Simulation summary

Ta substituting for Ti in Ti (space group Fm-3m) (1 in 27) was studied in DFT-PBE, where its near-Fermi-level density of states (DOS, window half-width ≈ 0.4 eV) equals 1.689 states/eV per atom.

Within DFT-PBEsol, IrTi2ZrHf4Si8 (space group Pm) is found to have a near-Fermi-level density of states (DOS, window half-width ≈ 0.4 eV) of 0.429 states/eV per atom and a Hf4Ti3IrSi8–Hf4Zr3IrSi8 mixing energy (Pm endmembers as reference) of -0.372 meV atom⁻¹.

RuCuBaAs2 (space group I-4m2) was studied in DFT-PBE, where its near-Fermi-level density of states (DOS, window half-width ≈ 0.4 eV) equals 0.765 states/eV per atom.

A neutral platinum-on-palladium antisite (Pt_Pd) (6-fold site) in Pd3Pt2Ti3Si8 (space group Pm) (32 atoms per supercell) was studied in DFT-r2SCAN, where its near-Fermi-level density of states (DOS, window half-width ≈ 0.4 eV) equals 0.424 states/eV per atom.

1T-titanium disulfide (at a (0001) biaxial strain of +1.5%) was studied in DFT (LDA) (remark: doubtful), where its near-Fermi-level density of states (DOS, window half-width ≈ 0.4 eV) equals 0.233 states/eV per atom.

Zn2CaSb2 (space group P-3m1) was studied in DFT-r2SCAN, where its near-Fermi-level density of states (DOS, window half-width ≈ 0.4 eV) equals 0.035 states/eV per atom.

Within DFT-PBEsol, selenium on the nitrogen site (Se_N) (next to 2 Nb and 4 Ti) in NbTi5C3N3 (space group Cm) (dopant: Se, 11.1%) is found to have a near-Fermi-level density of states (DOS, window half-width ≈ 0.4 eV) of 0.348 states/eV per atom.

Within DFT-PBE, vanadium on the tantalum site in Al9NbTa2 (space group Fmmm) (1/6 substitution) is found to have a near-Fermi-level density of states (DOS, window half-width ≈ 0.4 eV) of 0.195 states/eV per atom.

Within DFT (LDA), ZnCuO2 (space group P3m1) is found to have a near-Fermi-level density of states (DOS, window half-width ≈ 0.4 eV) of 0.705 states/eV per atom.

Nitrogen on the oxygen site (N_O) (4-fold site) in post-perovskite RhCaO3 (dopant: N, 8.33%) was studied in DFT-PBEsol, where its near-Fermi-level density of states (DOS, window half-width ≈ 0.4 eV) equals 0.471 states/eV per atom, its spin polarization near the Fermi level equals -13.03 %, its net spin magnetisation per cell equals 0.948 Bohr magnetons and its largest on-site spin moment equals 0.353 Bohr magnetons.

Mo substituting for Nb in NbGa3 (space group I4/mmm) (6.25% Mo) was studied in DFT-PBEsol, where its near-Fermi-level density of states (DOS, window half-width ≈ 0.4 eV) equals 0.206 states/eV per atom.

A neutral selenium monovacancy (V_Se) (next to 2 Mo and 1 Ta) in Mo2WTaSe8 (space group Pmm2) (24 atoms per supercell) was studied in PBE+D3(BJ), where its near-Fermi-level density of states (DOS, window half-width ≈ 0.4 eV) equals 0.234 states/eV per atom.

NiPtSiGe (space group P4mm) was studied in DFT-PBEsol (remark: doubtful: the average over energy may be far from the value at the Fermi level itself, and can even change the other way), where its near-Fermi-level density of states (DOS, window half-width ≈ 0.4 eV) equals 0.264 states/eV per atom.

V2CSi (space group R-3m) was studied in DFT (LDA), where its near-Fermi-level density of states (DOS, window half-width ≈ 0.4 eV) equals 0.890 states/eV per atom.

Oxygen on the nitrogen site (O_N) in actinium nitride (AcN) (space group P6_3mc) (1/24 substitution) was studied in DFT-PBEsol (remark: doubtful), where its near-Fermi-level density of states (DOS, window half-width ≈ 0.4 eV) equals 0.052 states/eV per atom.

Within DFT-PBEsol, Zn substituting for Ni (site 2 of 2) in Ru3IrNi2Al6 (space group P4mm) (1 in 4) (remark: doubtful: the average over energy may be far from the value at the Fermi level itself, and can even change the other way) is found to have a near-Fermi-level density of states (DOS, window half-width ≈ 0.4 eV) of 0.353 states/eV per atom.